HSE06 run on Cu₆Ag(112̄0) slab [R3̄, no. 148], 10.2 Å film (remark: doubtful: it includes the strain energy of another functional's geometry) finished: surface energy γ = 1.37 J/m^2
r²SCAN run on YGeBi [Cmcm], (001) surface, 10.4 Å film finished: surface energy γ = 0.66 J/m^2
CHGNet 0.3.0 (machine-learned potential) run on VCo(101̄0) slab [P6₃/mmc, no. 194], 12.2 Å film finished: surface energy γ = 1.90 J/m^2
r²SCAN run on PtCu4 [I4/mmm], (110) surface, 7.7 Å film finished: surface energy γ = 1.81 J/m^2
PET-OMAD-S (machine-learned potential) run on AlGaBAs₃(010) slab [Imm2, no. 44], 11.3 Å film finished: surface energy γ = 0.69 J/m^2
optPBE-vdW run on Ga₄P₃Sb(100) slab [I4̄2m, no. 121], 11.2 Å film (remark: doubtful: it includes the strain energy of another functional's geometry) finished: surface energy γ = 1.16 J/m^2
HSE12s run on Ag₃Sc₂Mg₂(0001) slab [R3̄m, no. 166], 14.2 Å film (remark: doubtful: it includes the strain energy of another functional's geometry) finished: surface energy γ = 0.77 J/m^2
BEEF-vdW run on TaB₂ (tantalum diboride) [I4₁/amd, no. 141], (100) slab, 4.8 Å film (remark: doubtful: it includes the strain energy of another functional's geometry) finished: surface energy γ = 2.85 J/m^2
SevenNet-l3i5 (machine-learned potential) run on NbTa₄C₅(001) slab [I4/m, no. 87], 4.4 Å film finished: surface energy γ = 1.37 J/m^2
PBEsol run on RhFe₅(100) slab [C2/m, no. 12], 12.9 Å film finished: surface energy γ = 2.84 J/m^2
r²SCAN+rVV10 run on YZnRhGe2 [I-4m2], (100) surface, 8.0 Å film finished: surface energy γ = 1.61 J/m^2
MACE-MPA-0 (machine-learned potential) run on TaBa₂Li₃N₄(001) slab [C2/c, no. 15], 19.2 Å film finished: surface energy γ = 0.64 J/m^2